First-principles data

At the LDA on r²SCAN+rVV10 geometries level, a free-standing HfO2 slab (parent phase: monoclinic P21/c, orientation: (-101), cation layers: 8) (with 3 NH3 taken up on each face per 35 Å² cell) (remark: not checked against measurements; some molecules are loosely bound and turn easily; sensitive to the arrangement of H) shows an unsigned vacuum potential jump ΔV_vac between opposite faces of 0.01 eV.

According to PBEsol on r²SCAN+rVV10 geometries, a free-standing Hf0.5Zr0.5O2 slab (parent phase: monoclinic P21/c, orientation: (011), cation layers: 8) (Hf and Zr in alternate planes, with 1 HF taken up on each face per 38 Å² cell) (remark: not checked against measurements; sensitive to the arrangement of H) has an unsigned vacuum potential jump ΔV_vac between opposite faces of 0.05 eV.